Simulation summary

According to r2SCAN, Mn3Ir5 (Cmmm, orthorhombic) has an energy of the cheapest swap of two unlike atoms of -0.07 eV.
According to r²SCAN+rVV10, Tl2Hg3Se4 (C2/c, monoclinic) has an energy of the cheapest swap of two unlike atoms of 0.77 eV.
At the r2SCAN level, Ir3Ge2 (Cmcm, orthorhombic) shows an energy of the cheapest swap of two unlike atoms of 2.99 eV.
At the r²SCAN+rVV10 level, LiMgSb (P6_3mc, hexagonal) shows an energy of the cheapest swap of two unlike atoms of 0.47 eV.
According to r2SCAN, Fe2Co2Al7 (R-3m, rhombohedral) (elements: metals) has an energy of the cheapest swap of two unlike atoms of -0.15 eV.
According to r2SCAN, NiOs (P4/mmm, tetragonal) has an energy of the cheapest swap of two unlike atoms of -0.37 eV.
At the r²SCAN+rVV10 level, AgSbTe (Pnma, orthorhombic) (elements: metals) shows an energy of the cheapest swap of two unlike atoms of 0.95 eV.
At the r2SCAN level, La2MgCu2 (P4/mbm, tetragonal) shows an energy of the cheapest swap of two unlike atoms of 1.09 eV.